{"compound": "amorphous In-Ga-Zn oxide (In:Ga:Zn = 1:2:1)", "system": "Ga atom (with a share of the trapped electrons; neighbours O at 1.84, 1.91 and 1.97 Å; nearest metal In at 2.55 Å; 2.6 Å from the defect) at an O vacancy holding one H (charge -1; as H on metal; the missing O was bonded to 1 In, 1 Ga and 1 Zn; nearest metals In at 2.0 Å, Zn at 2.1 Å, Ga at 2.6 Å, Ga at 3.2 Å and Zn at 3.5 Å)", "method": "LAK on r2SCAN geometries", "remark": "such values missed their lab check; a learned potential made the glass; metals trap two of the electrons, and in HSE06 such forms are almost never as stable as charge +1; includes a lasting rearrangement of the glass", "⁷¹Ga quadrupolar coupling constant C_Q [MHz]": 28.2, "EFG tensor asymmetry": 0.28}